compound & system & theory & remark & result \\
\hline
amorphous InGaZnO4 with 6.9 OH per nm² & surface Ga atom (bonded to 4 O, and to F of the adsorbate; 1.1 Å below the adsorbate-free surface's top heavy atom) beside the adsorbed product of the step O-H* + WF6 → O-WF5* + HF, coverage 0.86 per nm² & HSE06 ΔSCF on r2SCAN+rVV10 geometries & its lab check passed, but had no case like this; one small patch, and a learned potential made the glass; the surface is metastable, as it has a lower form; its calibration, in a metal, may not carry over; the product may have lower forms & Ga 2p3/2 binding energy (referenced to the vacuum level of the adsorbate-free surface, calibrated to one measured line) 1122.64 eV \\
2×1-reconstructed Si(100) slab with both atoms of every dimer singly H-terminated & O atom (in C3H9HfO3; bonded to C and Hf; one of 3 alike) of the adsorbed product of the step Si-H* + Hf(OMe)4 → Si-Hf(OMe)3* + MeOH, 0.85 nm⁻² coverage & PBEsol ΔSCF on r2SCAN+rVV10 geometries & not checked against measurements; the product may have lower forms & O 1s binding energy shift relative to O bonded to C and Hf in gas-phase Hf(OMe)4 -0.21 eV \\
SiH$_{4}$/α-quartz SiO$_{2}$(0001) (bare, Si–O–Si-terminated) & adsorbed without dissociation, 0.70/nm² & r2SCAN+rVV10 & - & deformation energy of the substrate 0.00 eV; E$_{def}$(adsorbate) 0.00 eV; E$_{int}$ between the deformed adsorbate and surface -0.17 eV; non-local dispersion part of the adsorption energy -0.11 eV; adsorption ΔZPE 0.03 eV; highest harmonic vibrational frequency of the adsorbate 2247 cm⁻¹ \\
Ru(10-11): cyclo[CH$_{2}$CH$_{2}$CH$_{2}$CH$_{2}$CH]* → cyclo[CH$_{2}$CH$_{2}$CH$_{2}$CHCH]* + H* & - & rev-vdW-DF2 & - & stretched C-H bond length in the TS geometry (bond breaking) 1.50 angstrom; modulus of the imaginary harmonic frequency of the transition structure on a rigid slab 814 cm⁻¹; q$_{Bader}$(ads) at the TS -0.20 e; ZPE correction to E$_{a}$,fwd -0.09 eV \\
orthorhombic antipolar polymorph of HfO$_{2}$ with Pbca symmetry & epitaxially strained to the (101) plane of the polar phase at 0% biaxial strain, in its own lowest-energy orientation & r2SCAN+rVV10 & - & mean Bader charge on Hf atoms 2.73 e; mean Bader charge on O atoms -1.37 e \\
Mo((CH3)3CN)2 adsorbed on Mo(111) & - & rev-vdW-DF2 & - & shortest Mo_ads–Mo_surf distance 2.49 angstrom; shortest interfacial C–Mo bond, adsorbate C to surface Mo 2.67 angstrom; shortest interfacial N–Mo bond, adsorbate N to surface Mo 2.09 angstrom; max. C-C bond length (adsorbate) 1.54 angstrom; adsorbate Mo–N bond length 2.04 angstrom; adsorbate C–N bond length 1.49 angstrom \\
phenol adsorbed on fluorinated α-Al2O3(0001), with 15.3 bridging F per nm² & adsorbed without dissociation, 0.73/nm² & r2SCAN+rVV10 & - & minimum nonbonded O(ads)···Al(surf) distance 3.41 angstrom \\